DFT results

Compound & Theory & ΔE$_{f}$ [eV atom⁻¹] & observed \\
\hline
argutite (germanium oxide) & B3LYP & -1.6 & formation enthalpy -138.7 kcal/mol, or -2.005 eV/atom (tetragonal, 298 K) \\